DFT results

BaAl₂HfO₆ (Imm2, no. 44)
functional: MACE-MPA-0 (machine-learned potential)
volume: 11.3 Å³/atom